Computed values

## [TiCl(OH)4]− in water, trigonal bipyramidal, singlet
ωB97M-V/SMD//B3LYP-D4 with no outer waters results
Wiberg bond order from Ti to Cl: 0.36
lowest Wiberg bond order from Ti to hydroxide: 0.85
highest Wiberg bond order from Ti to hydroxide: 0.95